When CuInO (No. 15) (2.5 GPa) is calculated with r²SCAN, the lattice constant a is 6.861 Å, the lattice constant b is 6.143 Å, the lattice constant c is 10.25 Å, the density is 6.244 g/cm³, the mean distance to the nearest neighbour is 1.989 Å and the shortest distance from O to its first shell of neighbours is 1.809 Å.

We ran PBEsol on Al2CuPtNi2 (No. 115) and found that its lattice constant a is 4.130 Å, its lattice constant c is 5.278 Å, its density is 7.931 g/cm³, its mean distance to the nearest neighbour is 2.416 Å, its shortest distance from Pt to its first shell of neighbours is 2.472 Å and its longest distance from Pt to its first shell of neighbours is 2.639 Å.

When A15 Nb3Sb is calculated with PBE, the lattice constant a is 5.285 Å, the density is 9.011 g/cm³, the mean distance to the nearest neighbour is 2.720 Å, the shortest distance from Nb to its first shell of neighbours is 2.642 Å and the longest distance from Nb to its first shell of neighbours is 3.236 Å. When Nb3Sb (Pm-3n) is measured, a = 5.264 Å (β-W) and the density is 8.83 g/cm³ (β-W).

When RuMnP2 (No. 187) (3 GPa) is calculated with PBEsol, the lattice constant a is 3.289 Å, the lattice constant c is 10.81 Å, the density is 7.146 g/cm³, the mean distance to the nearest neighbour is 2.309 Å and the mean distance from the Ru site to its 6 nearest neighbours is 2.376 Å.

When ZrSSe (P3m1) (+2.4% uniaxial strain along [11-20]) is calculated with PBE+D3(BJ), the lattice constant a is 3.695 Å, the lattice constant c is 5.861 Å, the density is 4.779 g/cm³, the mean distance to the nearest neighbour is 2.593 Å, the shortest distance from Zr to its first shell of neighbours is 2.549 Å and the longest distance from Zr to its first shell of neighbours is 2.708 Å.

We ran PBEsol on ZnHg3Se2TeS (No. 6) ((001)-plane biaxial strain: -1%) and found that its lattice constant a is 7.326 Å, its lattice constant b is 4.232 Å, its lattice constant c is 7.495 Å, its density is 7.456 g/cm³, its mean distance to the nearest neighbour is 2.538 Å and its shortest distance from Te to its first shell of neighbours is 2.735 Å.

We ran PBEsol on TiWSi2 (No. 26) and found that its lattice constant a is 3.924 Å, its lattice constant b is 4.816 Å, its lattice constant c is 5.992 Å, its density is 8.443 g/cm³, its mean distance to the nearest neighbour is 2.484 Å and its shortest distance from Ti to its first shell of neighbours is 2.501 Å.

When In6PNAs4 (No. 25) ((001)-plane biaxial strain: -2.4%) is calculated with PBEsol, the lattice constant a is 4.042 Å, the lattice constant b is 12.26 Å, the lattice constant c is 5.977 Å, the density is 5.796 g/cm³, the mean distance to the nearest neighbour is 2.435 Å and the shortest distance from As to its first shell of neighbours is 2.588 Å.

We ran PBEsol on AlGaInP3 (No. 156) ((11-20)-plane biaxial strain: +2.25%) and found that its lattice constant a is 4.008 Å, its lattice constant c is 19.85 Å, its density is 3.728 g/cm³, its mean distance to the nearest neighbour is 2.413 Å, its shortest distance from Ga to its first shell of neighbours is 2.381 Å and its longest distance from Ga to its first shell of neighbours is 2.447 Å.

We ran PBE on MnReMoB2 (No. 58) and found that its lattice constant a is 7.213 Å, its lattice constant b is 9.405 Å and its lattice constant c is 3.090 Å.

We ran rev-vdW-DF2 on NiF2 (No. 166) (3 GPa) and found that its lattice constant a is 3.070 Å, its lattice constant c is 12.03 Å, its density is 4.908 g/cm³, its mean distance to the nearest neighbour is 2.016 Å and its mean distance from the F site to its 3 nearest neighbours is 2.016 Å. Measurements on NiF2 (P42/mnm) at ambient pressure find a density of 4.7 g/cm³ (298 K).

We ran PBEsol on Al2PtMn6 (No. 189) (15 GPa) (remark: doubtful) and found that its lattice constant a is 6.787 Å, its lattice constant c is 2.506 Å, its density is 9.611 g/cm³, its mean distance to the nearest neighbour is 2.378 Å, its shortest distance from Pt to its first shell of neighbours is 2.421 Å and its longest distance from Pt to its first shell of neighbours is 2.506 Å.